Computed values

With r²SCAN, we obtain for Al5BN3As3 (Cm) (at 3 GPa) (remark: doubtful) a DOS near EF (about ±0.4 eV) of 0.129 states/eV per atom. Calculations on HfTi7Si8 (Pm) (+0.5% uniaxial strain along [010]) with PBEsol yield a DOS near EF (about ±0.4 eV) of 0.387 states/eV per atom, an elastic strain energy of 0.192 meV per atom and a stress along the uniaxial loading direction (positive for tension) of 1.042 GPa. With SCAN, we obtain for TiTaNbC3 (P-3m1) (P-3m1 ordered phase, 33% dissimilar pairs) a DOS near EF (about ±0.4 eV) of 0.317 states/eV per atom. With PBEsol, we obtain for PtPd2Ni5Si8 (Pm) a DOS near EF (about ±0.4 eV) of 0.276 states/eV per atom. Calculations on Ga3NPAs (Cm) with PBE yield a DOS near EF (about ±0.4 eV) of 0.029 states/eV per atom. With rev-vdW-DF2, we obtain for NbSiCSn (P3m1) a DOS near EF (about ±0.4 eV) of 0.727 states/eV per atom. With r²SCAN, we obtain for Nb7Pt6 (R-3m) a DOS near EF (about ±0.4 eV) of 0.789 states/eV per atom. With PBEsol, we obtain for NbSiC2 (P3m1) a DOS near EF (about ±0.4 eV) of 0.411 states/eV per atom. With r²SCAN, we obtain for tin (Imma) a DOS near EF (about ±0.4 eV) of 0.438 states/eV per atom. With PBE, we obtain for TaV5N6 (P-6m2) a DOS near EF (about ±0.4 eV) of 0.200 states/eV per atom. With PBEsol, we obtain for La3In4Ge (I4/mcm) (+1.5% (110) biaxial strain) a DOS near EF (about ±0.4 eV) of 0.616 states/eV per atom, an elastic strain energy of 2.112 meV per atom and an average in-plane stress (tensile positive) of 0.875 GPa. With PBE, we obtain for LaIr3GeSi (P-6m2) a DOS near EF (about ±0.4 eV) of 0.302 states/eV per atom and a relative energy vs. P6/mmm ordering of 12.05 meV per atom.